Calculated properties

solid In2(C8H15N2)2(Et)4 (C8H15N2 has SMILES CCC(C)N=C1CCC[N-]1), molecular solid in P21/c, primitive cell of 2 formula units, assumed to pack like the corresponding aluminum compound by rev-vdW-DF2 (remark: the real compound may be bridged, and far less volatile) => average In-N bond distance 2.240 Å, average In-C bond distance 2.203 Å, shortest H···H contact between neighboring molecules 2.13 Å, closest intermolecular C···H contact 2.81 Å, shortest C···C contact between neighboring molecules 3.59 Å